DFT results

[r2SCAN] CoCu (01-12) (space group R-3m): surface energy = 1.95 J/m2